Calculations on La2YMg2 [R-3m] with DFT-r2SCAN yield a decomposition energy ΔE_d (compound minus competing phases) of 24 meV atom⁻¹ and a density of states at the Fermi level of 0.89 per eV per atom.
With DFT-r2SCAN, we obtain for Sc3SiSe2 [Immm] an electrical resistivity of a square nanowire 8 nm wide at 300 K (r2SCAN) of 28.6 μΩ·cm.
Calculations on Zn3Ge2Te5 [Cm] with DFT-r2SCAN yield a computed E_P at the smallest direct gap of 3.82 eV.
With DFT-r2SCAN, we obtain for Ca3MgNi8O16 [Pm] a largest local moment of 1.23 Bohr magnetons, a saturation magnetisation μ_0M_s of 0.35 T, a magnitude of the spin polarization at the Fermi level of 100 % and an energy by which FM order is favored over the best competing order of 14 meV per magnetic atom.
Calculations on GeSiB5 [Cm] (temperature: 300) with r2SCAN+rVV10 yield a phonon thermal conductivity κ_ph in the direction where it is highest, from the Boltzmann equation with r2SCAN at 300 K of 73.99 W m-1 K-1, a mean κ_lat at 300 K with no phonon–isotope scattering (r2SCAN phonon BTE) of 78.16 W m-1 K-1, a 4-phonon to total scattering rate ratio for heat-carrying modes (phonon BTE, r2SCAN, 300 K) of 1.6 %, a phonon mean free path at which the normalized cumulative κ_L reaches 0.5 (BTE with r2SCAN, T = 300 K) of 582.6 nm, an a-axis lattice thermal conductivity at 300 K (r2SCAN, phonon BTE) of 64.43 W m-1 K-1 and a r2SCAN lattice thermal conductivity κ_L in the b direction at 300 K from the phonon Boltzmann equation of 73.99 W m-1 K-1.
With r2SCAN+rVV10, we obtain for W3O6(P2O7) [Amm2] a mass density of 5.51 g/cm³, a decomposition energy ΔE_d (compound minus competing phases) of 35 meV atom⁻¹, an E_coh of 6.17 eV atom⁻¹ and a density of states at the Fermi level of 0.14 per eV per atom.
With DFT-r2SCAN, we obtain for Ge2Nb2N5 [P-3m1] an atomic volume of 12 Å³/atom.
With Boltzmann equation in r2SCAN+U, we obtain for CrTaO4 [P2/c] an off-diagonal share of the phonon thermal conductivity at 300 K in an r2SCAN+U BTE calculation of 2.00 % and a mean fractional phonon linewidth ⟨Γ/ω⟩ at T = 300 K from r²SCAN+U of 1.1 %.